HSE gives LaO4N in R32 a calculated band gap E_g of 3.28 eV.
r2SCAN+rVV10 gives CsCl-type BaSe a calculated band gap E_g of 1.60 eV. Measurements on BaSe (NaCl type, Fm-3m) find a band gap of 3.42 eV (single crystal, 2 K, indirect, X conduction band to Gamma valence band).
HSE gives ordered Sc0.25Al0.75N in Amm2 a calculated band gap E_g of 4.15 eV.
HSE predicts that K15Ga7Al8O28NH2F3 in P1 has a calculated band gap E_g of 5.05 eV.
HSE predicts that AlZnBaNaSe4 in P4/nbm has a calculated band gap E_g of 3.05 eV.
r²SCAN predicts that PbIn2TlHf8B6N2 in P3m1 has a calculated band gap E_g of 0.00 eV.
GW (G0W0@r2SCAN) predicts that NiAs-type MgSe (start: r²SCAN) has a calculated band gap E_g of 4.15 eV. Experimentally, MgSe (zinc blende, F-43m) has a band gap of 4.05 eV (300 K).
HSE gives NbLi3O4 in C2/m a calculated band gap E_g of 5.43 eV.